According to PBEsol on r2SCAN geometries, gold diffusion by exchange with a vacancy in TaSi2 (tantalum silicide) (No. 180) (on the Ta sublattice, in a pair with one Ta vacancy) (remark: the same calculation in r2SCAN missed its lab check; an upper bound) has a Q at fixed vacancy concentration of 5.21 eV.